Compound; System; Functional; Remark; Result
pristine (100) surface of TiN; "H2 adsorbed on a full inhibitor layer of methanethiol (bound by MeSH → CH3S* + ½ H2; 6.2 per nm²), supercell area 1.78 nm², p_gas = 10 Pa"; transition-state theory on optB88-vdW//r²SCAN+rVV10; r2SCAN+rVV10 missed its lab check on layers' densities and losses; lg θeq for molecular adsorption at 250 °C, with no reactions considered -10.2
amorphous SiO2 with 4.1 OH/nm²; reaction AlH3(NMe3) → AlH3* + NMe3 (AlH3(NMe3) = trihydrido(trimethylamine)aluminium), supercell area 1.45 nm², p_gas = 10 Pa; transition-state theory on optB88-vdW//r²SCAN+rVV10; "r2SCAN+rVV10 missed its lab check on sticking probabilities; one patch of a glass that a learned potential made; the saddle may be that of another motion; the slab has a lower form"; log10(k/s⁻¹) from the adsorbed state at 250 °C 5.3
OH-terminated amorphous HfO2 (6.7 groups/nm²) bearing Ru(dmbd)(CO)2* formed from Ru(dmbd)(CO)3 by CO elimination; reaction Ru(dmbd)(CO)2* + H2 → RuH(CO)2(dmbd·H)*, supercell area 1.19 nm², p_gas = 10 Pa; transition-state theory on r²SCAN+rVV10; "not checked against measurements; one patch of a glass that a learned potential made; the precursor's own reaction is doubtful"; "log10 of the frequency factor for reaction of the adsorbed molecule in s⁻¹ at 250 °C 11.1; log10(k/s⁻¹) from the adsorbed state at 250 °C -3.8"
clean Cu(100) surface; "reaction Hf(NMe2)4 → Hf(NMe2)3* + NMe2* (Hf(NMe2)4 = tetrakis(dimethylamido)hafnium) at a full inhibitor layer of butanethiol (bound by BuSH → C4H9S* + ½ H2; 5.9 per nm²), less one molecule per cell,, supercell area 1.01 nm², p_gas = 10 Pa"; transition-state theory on r²SCAN+rVV10; "not checked against measurements; a surface atom is drawn up, over an unknown barrier; from a constrained structure, not a true saddle; its electronic state is in doubt; the final products' energy is unknown; the reference layer relaxed to a lower form; with estimated vibrations"; "log10 of the net rate per site in s⁻¹ at 150 °C, ignoring competing reactions -51.8; log10 of the net rate per site in s⁻¹ at 250 °C, ignoring competing reactions -43.0; log10 of the net rate per site in s⁻¹ at 350 °C, ignoring competing reactions -36.9"
clean W(110) surface; "reaction MoCl5 → MoCl4* + Cl* at a full inhibitor layer of aniline (bound by aniline → C6H6N* + ½ H2; 2.7 per nm²), supercell area 1.48 nm², p_gas = 10 Pa"; transition-state theory on r²SCAN+rVV10; "not checked against measurements; from a constrained structure, not a true saddle; other bonds change too; the inhibitors move aside, over an unknown barrier; the product can fall back, so it assumes a further step that takes 1 s; with estimated vibrations"; "log10 of the net rate per site in s⁻¹ at 250 °C, ignoring competing reactions -0.5; log10 of the net rate per site in s⁻¹ at 400 °C, ignoring competing reactions -0.2; log10 of the net rate per site in s⁻¹ at 550 °C, ignoring competing reactions 0.0"
bare Ru(0001); "reaction Al(iBu)3 → Al(iBu)2* + iBu* (Al(iBu)3 = triisobutylaluminium) at a full inhibitor layer of butanethiol (bound by BuSH → C4H9S* + ½ H2; 5.7 per nm²), 1.57 nm² cell, gas at 10 Pa"; transition-state theory on r²SCAN+rVV10; "not checked against measurements; a surface atom is drawn up, over an unknown barrier; from a constrained structure, not a true saddle; the top may be a constrained point on the way into the layer; with estimated vibrations"; "log10 of the frequency factor for reaction of the adsorbed molecule in s⁻¹ at 250 °C 13.0; log10(k/s⁻¹) from the adsorbed state at 250 °C -58.4"